| crystal | case | functional | remark | length of the reacting Ru–O bond in the transition-state structure [Å] | length of the reacting Ru–C bond in the transition-state structure [Å] |
|---|---|---|---|---|---|
| amorphous SiO2 surface with an OH density of 4.1 nm⁻² | reaction [C4H10O3P]* + Ru(tmm)(CO)3 → [C4H10O3P]Ru(tmm)(CO)2* + CO (Ru(tmm)(CO)3 = tricarbonyl(trimethylenemethane)ruthenium) at a full inhibitor layer of butylphosphonic acid (bound by BuPO3H2 + OH* → PC4H10O3* + H2O; 3.4 per nm²), less one molecule per cell,, 1.45 nm² cell | r²SCAN+rVV10 | an unconfirmed saddle; one patch of a glass that a learned potential made; the slab has a lower form | 2.71 | 2.69 |